1. V$_3$Ag (No. 129): DFT-r2SCAN magnetic moment 0.0 μB per atom
2. Ni12Ga4N3 (Im-3m): DFT-r2SCAN magnetic moment 0.0 μB per atom
3. LuPuO$_4$ (No. 70): DFT-r2SCAN magnetic moment 0.5 μB per atom
4. Ir$_2$SnSi$_2$ (No. 139): r2SCAN+rVV10 magnetic moment 0.0 μB per atom
5. Ag$_2$S$_3$ (No. 15): r2SCAN+rVV10 magnetic moment 0.0 μB per atom
6. Y$_2$NbVO$_8$ (No. 82): DFT-r2SCAN magnetic moment 0.0 μB per atom
7. Ti$_6$IrPt$_6$Ge$_2$As$_5$ (No. 1): DFT-r2SCAN magnetic moment 0.0 μB per atom
8. Ni$_2$Cu$_4$C (No. 164): DFT-r2SCAN (remark: the magnetic order is undecided) magnetic moment 0.0 μB per atom
9. K$_2$CaF$_4$ (No. 139): DFT-r2SCAN magnetic moment 0.0 μB per atom
10. Nb$_5$Au$_2$Zn (No. 123): DFT-r2SCAN (remark: the magnetic order is undecided) magnetic moment 0.1 μB per atom
11. Cs10AgBiCu4Nb4Te20 (C2): DFT-r2SCAN magnetic moment 0.0 μB per atom
12. Zn4GeS6 (I-42d): DFT-HSE06 magnetic moment 0.0 μB per atom
13. Li2HgAl2S5 (C2): DFT-r2SCAN magnetic moment 0.0 μB per atom
14. PdCu$_6$ (No. 166): DFT-r2SCAN magnetic moment 0.0 μB per atom
15. Li2PtGa (F-43m): DFT-r2SCAN magnetic moment 0.0 μB per atom
16. Mg$_{12}$TcAs$_5$N$_{18}$ (No. 8): r2SCANh magnetic moment 0.0 μB per atom